First-principles data

Task: estimate the MACE-MPA-0 (machine-learned potential) result for Ti3PdPt2In3 [P-6] (remark: doubtful: the cell and its end members may not have kept one structure).
Answer: ΔE_mix vs. P-62m TiPdIn and P-62m TiPtIn 15.01 meV atom⁻¹